First-principles data

| Crystal | Space group | System | Theory | Remark | Calculated band gap [eV] |
|---|---|---|---|---|---|
| Ti2HgBr4 | C2/m | (010) surface, 8.6 Å film | MS0 | - | 0.38 |
| GaCrSe<sub>3</sub> | P2<sub>1</sub>/m | 2D sheet, 2 ML | r²SCAN+rVV10 | - | 0.97 |
| PtNi2Ge4 | R-3m | (0001) surface, 16.9 Å film | PBEsol+DMFT | - | 0.00 |
| W<sub>6</sub>V<sub>7</sub>(10-11) surface | R-3m | slab thickness = 4.2 Å | PBEsol | - | 0.00 |
| HfTiSi2O8 | Imm2 | - | HSE06 | - | 3.70 |
| CoIr<sub>3</sub> | I4/mmm | - | HSE06 | - | 0.00 |
| Hg<sub>2</sub>SnCdSe<sub>4</sub>(110) surface | Pmn2<sub>1</sub> | slab thickness = 11.4 Å | HSE06 | - | 1.66 |
| Ge3SSeSnTe2 | Pm, monoclinic | - | GW (G0W0@PBEsol) | doubtful: the k-points may have missed a band edge, or a crossing of bands | 0.32 |
| Al<sub>3</sub>Zr<sub>2</sub> | - | (110) surface slab, ~9 Å thick ({210} of the parent cubic lattice) | HSE06 | - | 0.00 |
| Hf<sub>2</sub>CN(101) surface | I4<sub>1</sub>/amd | slab thickness = 8.1 Å | rev-vdW-DF2 | - | 0.00 |
| Co<sub>2</sub>Rh<sub>2</sub>MoTa<sub>3</sub> | Fmm2 | - | PBEsol | - | 0.00 |
| YLu3Si4 | Cm | - | r²SCAN+SOC | - | 0.00 |